| Compound | Case | Functional | Remark | Result |
|---|---|---|---|---|
| bare α-quartz SiO2(0001), closed by siloxane bridges | etch step (*O)2SiF2 + H2O(g) → (*O)SiF2(OH) + *OH (H2O breaking the Si-O back bond; once the site has reacted with 2 HF), 1.44 nm² cell | transition-state theory on ωB97M-V//r2SCAN+rVV10 with a CCSD(T) cluster correction | r2SCAN+rVV10 missed its lab check on barriers | log10 of the rate of crossing the barrier in s⁻¹ (from the gas at 1 Torr, per free site, 25 °C) -13.1; log10 of the rate of crossing the barrier in s⁻¹ (from the gas at 1 Torr, per free site, 250 °C) -7.0; log10 of the rate of crossing the barrier in s⁻¹ (from the gas at 1 Torr, per free site, 600 °C) -3.6; log10 of the rate constant of crossing the barrier in s⁻¹ (from the adsorbed state, 25 °C) -8.2; log10 of the rate constant of crossing the barrier in s⁻¹ (from the adsorbed state, 250 °C) -0.3; log10 of the rate constant of crossing the barrier in s⁻¹ (from the adsorbed state, 600 °C) 3.8 |
| LiF(100) surface | ligand transfer F* + BCl3 → Cl* + BFCl2, which hands Cl to a top Li atom (originally bonded to 5 F), 1.18 nm² cell | transition-state theory on rev-vdW-DF2//r2SCAN+rVV10 | r2SCAN+rVV10 missed its lab check on barriers; a lower path may exist; the saddle may be that of another motion | log10 of the rate of crossing the barrier in s⁻¹ (from the gas at 1 Torr, per free site, 150 °C) 1.8; log10 of the rate of crossing the barrier in s⁻¹ (from the gas at 1 Torr, per free site, 250 °C) 1.7; log10 of the rate of crossing the barrier in s⁻¹ (from the gas at 1 Torr, per free site, 350 °C) 1.7; log10 of the rate constant of crossing the barrier in s⁻¹ (from the adsorbed state, 150 °C) 6.8; log10 of the rate constant of crossing the barrier in s⁻¹ (from the adsorbed state, 250 °C) 7.9; log10 of the rate constant of crossing the barrier in s⁻¹ (from the adsorbed state, 350 °C) 8.6 |
| Ge(111), with one H on each top Ge atom | etch step (*Ge)SiH2(OH) + H2O(g) → *GeH + SiH2(OH)2(g) (H2O breaking the last Si-Ge back bond), 1.25 nm² cell | transition-state theory on HSE06-D3(BJ)//r2SCAN+rVV10 | r2SCAN+rVV10 missed its lab check on barriers | log10 of the rate of crossing the barrier in s⁻¹ (from the gas at 1 Torr, per free site, 25 °C) -13.6; log10 of the rate of crossing the barrier in s⁻¹ (from the gas at 1 Torr, per free site, 250 °C) -6.8; log10 of the rate of crossing the barrier in s⁻¹ (from the gas at 1 Torr, per free site, 600 °C) -3.1; log10 of the rate constant of crossing the barrier in s⁻¹ (from the adsorbed state, 25 °C) -9.6; log10 of the rate constant of crossing the barrier in s⁻¹ (from the adsorbed state, 250 °C) -0.7; log10 of the rate constant of crossing the barrier in s⁻¹ (from the adsorbed state, 600 °C) 4.0 |
| (110) face of GaAs with no preadsorbed species | etch step *Ga + *AsH2 + HCl(g) → *Ga-Cl + AsH3(g) (HCl turning AsH2 into AsH3; once the site has reacted with 2 HCl), 1.35 nm² cell | transition-state theory on RPBE//r2SCAN+rVV10 | not checked against measurements; a lower path may exist | log10 of the rate of crossing the barrier in s⁻¹ (from the gas at 1 Torr, per free site, 25 °C) -7.6; log10 of the rate of crossing the barrier in s⁻¹ (from the gas at 1 Torr, per free site, 250 °C) -3.0; log10 of the rate of crossing the barrier in s⁻¹ (from the gas at 1 Torr, per free site, 600 °C) -0.5 |
| hydrogen-terminated silicon (111) with one Si-H bond per top-layer atom | etch step (*Si)3Si• + C2F6(g) → (*Si)3SiF + CF3(CF2)(g) (the dangling bond taking F from C2F6), 1.15 nm² cell | transition-state theory on HSE06-D3(BJ)//r2SCAN+rVV10 | this method missed its lab check on barriers; semilocal DFT tends to lower or remove radicals' barriers | log10 of the rate of crossing the barrier in s⁻¹ (from the gas at 1 Torr, per free site, 25 °C) -18.1; log10 of the rate of crossing the barrier in s⁻¹ (from the gas at 1 Torr, per free site, 250 °C) -9.3; log10 of the rate of crossing the barrier in s⁻¹ (from the gas at 1 Torr, per free site, 600 °C) -4.4; log10 of the rate constant of crossing the barrier in s⁻¹ (from the adsorbed state, 25 °C) -9.0; log10 of the rate constant of crossing the barrier in s⁻¹ (from the adsorbed state, 250 °C) 0.4 |
| β-Si3N4(0001) with 6.0 NH2 and 6.0 NH per nm² | reaction N-SiH2(NHtBu)* + NH2 → N-SiH(NHtBu)* + NH3 (hydrogen abstraction by a radical; following N-H* + SiH2(NHtBu)2 → N-SiH2(NHtBu)* + tBuNH2; the grafted Si is bonded to one NH of the surface), 1.50 nm² cell | transition-state theory on r2SCAN+rVV10 | not checked against measurements | log10 of the rate of crossing the barrier in s⁻¹ (from the gas at 1 Torr, per free site, 200 °C) 4.9; log10 of the rate of crossing the barrier in s⁻¹ (from the gas at 1 Torr, per free site, 300 °C) 4.6; log10 of the rate of crossing the barrier in s⁻¹ (from the gas at 1 Torr, per free site, 400 °C) 4.4; log10 of the rate constant of crossing the barrier in s⁻¹ (from the adsorbed state, 100 °C) 11.4; log10 of the rate constant of crossing the barrier in s⁻¹ (from the adsorbed state, 200 °C) 11.5; log10 of the rate constant of crossing the barrier in s⁻¹ (from the adsorbed state, 300 °C) 11.6 |
| 4H-SiC(0001), with one OH on each top Si atom | reaction O-H* + AlMe3 → O-AlMe2* + CH4 (first ligand exchange), 0.98 nm² cell | transition-state theory on RPBE//r2SCAN+rVV10 | r2SCAN+rVV10 missed its lab check on barriers; a lower path may exist; on the hexagonally stacked one of this polytype's two terraces | log10 of the rate of crossing the barrier in s⁻¹ (from the gas at 1 Torr, per free site, 100 °C) -13.2; log10 of the rate of crossing the barrier in s⁻¹ (from the gas at 1 Torr, per free site, 200 °C) -10.7; log10 of the rate of crossing the barrier in s⁻¹ (from the gas at 1 Torr, per free site, 300 °C) -9.0; log10 of the rate of crossing the barrier in s⁻¹ (from the gas at 1 Torr, per free site, 400 °C) -7.9 |
| Ge(001) surface with a 2×1 surface unit cell and H termination | reaction GaCH3(g) + H* → GaH(CH3)* (insertion in a surface bond) at a surface Sn atom next to Ge, 2.56 nm² cell | transition-state theory on rev-vdW-DF2//r2SCAN+rVV10 | not checked against measurements | log10 of the rate of crossing the barrier in s⁻¹ (from the gas at 1 Torr, per free site, 300 °C) 3.6; log10 of the rate of crossing the barrier in s⁻¹ (from the gas at 1 Torr, per free site, 400 °C) 3.4; log10 of the rate of crossing the barrier in s⁻¹ (from the gas at 1 Torr, per free site, 500 °C) 3.3; log10 of the rate constant of crossing the barrier in s⁻¹ (from the adsorbed state, 300 °C) 10.8; log10 of the rate constant of crossing the barrier in s⁻¹ (from the adsorbed state, 400 °C) 11.0; log10 of the rate constant of crossing the barrier in s⁻¹ (from the adsorbed state, 500 °C) 11.1 |
| monolayer WSe2 | etch step ClF3(g) → ClF2 (near the surface, with no covalent bond to it) + F (on 1 Se), where the ClF2 is held as an anion (ClF3 breaking its Cl-F bond), 1.51 nm² cell | transition-state theory on r2SCAN+rVV10 | not checked against measurements | log10 of the rate of crossing the barrier in s⁻¹ (from the gas at 1 Torr, per free site, 250 °C) 3.9; log10 of the rate of crossing the barrier in s⁻¹ (from the gas at 1 Torr, per free site, 600 °C) 3.5; log10 of the rate constant of crossing the barrier in s⁻¹ (from the adsorbed state, 25 °C) 9.0; log10 of the rate constant of crossing the barrier in s⁻¹ (from the adsorbed state, 250 °C) 10.6; log10 of the rate constant of crossing the barrier in s⁻¹ (from the adsorbed state, 600 °C) 11.4 |
| Si0.5Ge0.5(100)(2×1) with two F per dimer (one on each atom) | etch step (*Ge)(*Si)GeF2 + HF(g) → (*Si)GeF3 + *GeH (HF breaking the Ge-Ge back bond; once the site has reacted with 1 F2), at the Ge that starts bonded to F at 1.72, F at 1.78, Si at 2.40 and Ge at 2.43 Å, whose 2.43 Å bond breaks, 1.22 nm² cell | transition-state theory on HSE06-D3(BJ)//r2SCAN+rVV10 with a ωB97M-V cluster correction | r2SCAN+rVV10 missed its lab check on barriers; one random arrangement of the alloy | log10 of the rate of crossing the barrier in s⁻¹ (from the gas at 1 Torr, per free site, 25 °C) -25.4; log10 of the rate of crossing the barrier in s⁻¹ (from the gas at 1 Torr, per free site, 250 °C) -13.4; log10 of the rate of crossing the barrier in s⁻¹ (from the gas at 1 Torr, per free site, 600 °C) -6.8; log10 of the rate constant of crossing the barrier in s⁻¹ (from the adsorbed state, 25 °C) -22.9; log10 of the rate constant of crossing the barrier in s⁻¹ (from the adsorbed state, 250 °C) -7.8; log10 of the rate constant of crossing the barrier in s⁻¹ (from the adsorbed state, 600 °C) 0.3 |
| GaN(0001), with OH on three in four of the top Ga atoms and H2O on the rest | reaction O-H* + InMe3 → O-InMe2* + CH4 (first ligand exchange), 1.05 nm² cell | transition-state theory on rev-vdW-DF2//r2SCAN+rVV10 | r2SCAN+rVV10 missed its lab check on barriers; other bonds change too; the polar slab has an unscreened field | log10 of the rate of crossing the barrier in s⁻¹ (from the gas at 1 Torr, per free site, 200 °C) 4.0; log10 of the rate of crossing the barrier in s⁻¹ (from the gas at 1 Torr, per free site, 300 °C) 3.2; log10 of the rate of crossing the barrier in s⁻¹ (from the gas at 1 Torr, per free site, 400 °C) 2.7; log10 of the rate constant of crossing the barrier in s⁻¹ (from the adsorbed state, 100 °C) 9.9; log10 of the rate constant of crossing the barrier in s⁻¹ (from the adsorbed state, 200 °C) 10.5; log10 of the rate constant of crossing the barrier in s⁻¹ (from the adsorbed state, 300 °C) 10.9 |
| chlorinated α-Al2O3(0001), with 5.1 terminal Cl and 5.1 bridging OH per nm² | reaction O-H* + HfCl4 → O-HfCl3* + HCl (first ligand exchange), 1.37 nm² cell | transition-state theory on rev-vdW-DF2//r2SCAN+rVV10 | r2SCAN+rVV10 missed its lab check on barriers | log10 of the rate of crossing the barrier in s⁻¹ (from the gas at 1 Torr, per free site, 100 °C) -21.3; log10 of the rate of crossing the barrier in s⁻¹ (from the gas at 1 Torr, per free site, 200 °C) -16.7; log10 of the rate of crossing the barrier in s⁻¹ (from the gas at 1 Torr, per free site, 300 °C) -13.7; log10 of the rate of crossing the barrier in s⁻¹ (from the gas at 1 Torr, per free site, 400 °C) -11.6; log10 of the rate constant of crossing the barrier in s⁻¹ (from the adsorbed state, 100 °C) -12.0; log10 of the rate constant of crossing the barrier in s⁻¹ (from the adsorbed state, 200 °C) -6.9 |
| NiCl2(10-14) surface | ligand transfer Cl* + CH3COOH → CH3COO* + HCl, which hands CH3COO to a top Ni atom (originally bonded to 5 Cl), 1.44 nm² cell | transition-state theory on ωB97M-V//r2SCAN+rVV10 | r2SCAN+rVV10 missed its lab check on barriers; the products lie above the transition state | log10 of the rate of crossing the barrier in s⁻¹ (from the gas at 1 Torr, per free site, 150 °C) 0.0; log10 of the rate of crossing the barrier in s⁻¹ (from the gas at 1 Torr, per free site, 250 °C) 0.1; log10 of the rate of crossing the barrier in s⁻¹ (from the gas at 1 Torr, per free site, 350 °C) 0.3; log10 of the rate constant of crossing the barrier in s⁻¹ (from the adsorbed state, 150 °C) 0.9; log10 of the rate constant of crossing the barrier in s⁻¹ (from the adsorbed state, 250 °C) 3.2; log10 of the rate constant of crossing the barrier in s⁻¹ (from the adsorbed state, 350 °C) 4.8 |
| bare Ag(111) | reaction H2 → H* + H* (dissociative adsorption), 1.15 nm² cell | transition-state theory on r2SCAN+rVV10 | this method missed its lab check on barriers | log10 of the rate of crossing the barrier in s⁻¹ (from the gas at 1 Torr, per free site, 100 °C) -8.6; log10 of the rate of crossing the barrier in s⁻¹ (from the gas at 1 Torr, per free site, 200 °C) -5.9; log10 of the rate of crossing the barrier in s⁻¹ (from the gas at 1 Torr, per free site, 300 °C) -4.1; log10 of the rate of crossing the barrier in s⁻¹ (from the gas at 1 Torr, per free site, 400 °C) -2.8 |